ZrNb₃N₄ (Pm3̄m); r2SCAN; modulus of rigidity (G) 145 GPa; elastic modulus 377 GPa
Ni₂Ga₂Ge (P3̄m1); r2SCAN; mean atomic volume 14 Å³/atom
(N₂O)(CF₄)₂(PF₅)₅ (Cm); r2SCAN+rVV10; STH binding energy 0.43 eV; depth of the hole polaron level 1.59 eV
Li₂NbO₃ (Immm); r2SCAN; ΔH_f -2.5 eV per atom
La₅IrAs₄ (I4/m); r2SCAN+rVV10; density ρ 6.88 g/cc; energy relative to the most stable decomposition products 79 meV/atom; atomisation energy per atom 5.64 eV per atom
NiAs-type titanium monoarsenide(101̄0); RPBE; hydrogen adsorption energy calculated with the RPBE functional -0.43 eV; adsorption energy of NH₂ calculated with the RPBE functional -1.15 eV; H adsorption energy minus NH₂ adsorption energy (RPBE) 0.72 eV
Na₂B₅C₂N₃ (C222₁); r2SCAN; mean atomic volume 11 Å³/atom
YCu₃₁O₄₈ (R3); r2SCAN+U; ΔH_f -0.5 eV per atom